First-principles data

DFT (r2SCAN) run on excess nitrogen atom in a-Ru50Ta50, in one cell, at the highest saddle of the easiest endless path, with nearby atoms Ta 2.01, Ru 2.02, Ta 2.03, Ta 2.31 Å away (remark: a learned potential made the glass) finished: imaginary vibrational frequency of N in the fixed host (lowest of three modes) = 101 cm⁻¹, frozen-host N vibrational frequency ν2 (second of three in ascending order) = 467 cm-1, N vibrational frequency (frozen host, highest of three modes) = 665 cm-1
DFT (r2SCAN) run on excess nitrogen atom in a-TaN, top of the lowest-barrier long-range migration path in one cell, tantalum neighbors at 1.96, 2.29 and 2.36 Å (remark: a learned potential made the glass) finished: imaginary vibrational frequency of N in the fixed host (lowest of three modes) = 323 cm⁻¹, frozen-host N vibrational frequency ν2 (second of three in ascending order) = 419 cm-1, N vibrational frequency (frozen host, highest of three modes) = 666 cm-1
DFT (r2SCAN) run on an extra N atom in amorphous Ti42Si8N50, in one cell, at the highest saddle of the easiest endless path, with nearby atoms Ti 1.89, Ti 1.99, Si 2.21 Å away (remark: a learned potential made the glass) finished: imaginary vibrational frequency of N in the fixed host (lowest of three modes) = 313 cm⁻¹, frozen-host N vibrational frequency ν2 (second of three in ascending order) = 369 cm-1, N vibrational frequency (frozen host, highest of three modes) = 689 cm-1
DFT (r2SCAN) run on excess nitrogen atom in a-Ta2N, top of the lowest-barrier long-range migration path in one cell, tantalum neighbors at 1.99, 2.13 and 2.17 Å (remark: a learned potential made the glass) finished: imaginary vibrational frequency of N in the fixed host (lowest of three modes) = 292 cm⁻¹, frozen-host N vibrational frequency ν2 (second of three in ascending order) = 501 cm-1, N vibrational frequency (frozen host, highest of three modes) = 694 cm-1